First-principles data

* NaLiIn2Se4 (I-4): r2SCAN unit-cell edge length a 6.317 Å, c-axis length 11.47 Å, density 4.177 g/cm3, average nearest-neighbour interatomic distance 2.625 Å
* CuNi4Zn5 (P4/mmm): LAK density of states N(E) averaged over approximately E_F ± 0.2 eV 0.315 states/eV per atom
* TaVGa₂ (No. 38), (001)-plane biaxial strain: +1.6%, cell clamped out of plane: HSE06 minimum optical phonon frequency ω_min at the Γ point (imaginary modes negative) 40.95 cm-1
* SnPbSi₂S₆ (No. 149): rVV10 shear modulus (VRH average) 9.39 GPa, aggregate Young's modulus Y (VRH) 25.47 GPa, elastic tensor component C11 89.16 GPa, elastic tensor component C12 34.19 GPa, elastic tensor component C13 5.78 GPa
* Nb2IrCu (P4/mmm), on the lattice of Nb2IrPd: PBEsol phonon contribution to the basal-plane electrical resistivity at 300 K 23.77 uOhm cm, ρ_ph(300 K) along c 36.41 uOhm cm, electron-phonon coupling strength λ 0.945, electronic MFP λ_e (T = 300 K) 3.228 nm
* MgCdZn3S5 (R3m): r2SCAN mean atomic volume 21.3 Å3/atom
* Bi₃SbTe₆ (No. 6): MACE-MPA-0+D3(BJ) (machine-learned potential) highest phonon frequency at q = 0 for the cell used in the calculation 163.6 cm-1, Sb₂Te₃–Bi₂Te₃ mixing energy (R3̄m endmembers as reference) 1.401 meV atom⁻¹
* Ni₂As (No. 225): GAM enthalpy of formation 0.00 eV per atom
* In5GaP5Bi (Pmm2): HSE06 calculated bandgap 0.00 eV
* Pb₂ZnO₂Cl₂ (No. 12): rVV10 mean atomic volume 20.6 Å3/atom
* Hf₃In (No. 69): HISS (remark: doubtful: the average over energy may be far from the value at the Fermi level itself, and can even change the other way) density of states N(E) averaged over approximately E_F ± 0.4 eV 0.552 states/eV per atom
* KCoTe₂ (No. 160): r2SCAN+rVV10 enthalpy of formation -0.49 eV per atom